{"compound": "TiNbCo4", "space_group": "F-43m", "system": "neutral cobalt on the niobium site, 24-atom cell, from the pure elements", "method": "MACE-MPA-0 (machine-learned potential)", "ΔEf [eV]": 0.7}
{"compound": "InN", "system": "neutral native nitrogen interstitial, 36-atom cell, N-rich", "method": "PET-OMat-S (machine-learned potential)", "ΔEf [eV]": 3.1}
{"compound": "Sn3PbSe4", "space_group": "Pm-3m", "system": "neutral vacancy on the selenium sublattice (next to 6 Sn), 32-atom cell, from the pure elements", "method": "PET-OMat-S (machine-learned potential)", "ΔEf [eV]": 2.2}
{"compound": "Mg2GeSiO6", "space_group": "R3", "system": "neutral vacancy on the germanium sublattice, 40-atom cell, from the pure elements", "method": "PBE+D3(BJ)", "remark": "doubtful: it includes the strain energy of another functional's geometry", "ΔEf [eV]": 10.5}
{"compound": "wurtzite AlN", "space_group": "P63mc", "system": "neutral O interstitial, 36-atom cell, Al-rich", "method": "r2SCAN", "remark": "doubtful: it includes the strain energy of another functional's geometry", "ΔEf [eV]": 1.3}
{"compound": "MoVS2Te2", "space_group": "P3m1", "system": "neutral molybdenum on the vanadium site, 24-atom cell, from the pure elements", "method": "r2SCAN", "remark": "doubtful: it includes the strain energy of another functional's geometry", "ΔEf [eV]": 0.7}
{"compound": "TiVO4", "space_group": "Cmmm", "system": "neutral vacancy on the vanadium sublattice, 24-atom cell, from the pure elements", "method": "PBEsol", "ΔEf [eV]": 6.7}
{"compound": "LaYAl2O6", "space_group": "Imm2", "system": "neutral yttrium on the lanthanum site, 60-atom cell, from the pure elements", "method": "PBEsol", "remark": "doubtful: it includes the strain energy of another functional's geometry", "ΔEf [eV]": 0.1}
{"compound": "MgCdZn4O6", "space_group": "Cm", "system": "neutral cadmium on the zinc site (site 2 of 4), 36-atom cell, from the pure elements", "method": "PW91", "remark": "doubtful: it includes the strain energy of another functional's geometry", "ΔEf [eV]": 1.0}
{"compound": "BiTeI", "space_group": "P3m1", "system": "neutral vacancy on the bismuth sublattice, 27-atom cell, from the pure elements", "method": "PBE+D3", "remark": "doubtful: it includes the strain energy of another functional's geometry", "ΔEf [eV]": 3.3}
{"compound": "B2 CsCl", "system": "neutral oxygen in an interstitial position, 32-atom cell, Cs-rich", "method": "PBE+D3(BJ)", "remark": "doubtful: it includes the strain energy of another functional's geometry", "ΔEf [eV]": 1.3}
{"compound": "Ti2Ni2AlP", "space_group": "R3m", "system": "neutral vacancy on the titanium sublattice (4-fold site), 24-atom cell, from the pure elements", "method": "PBE", "ΔEf [eV]": 3.1}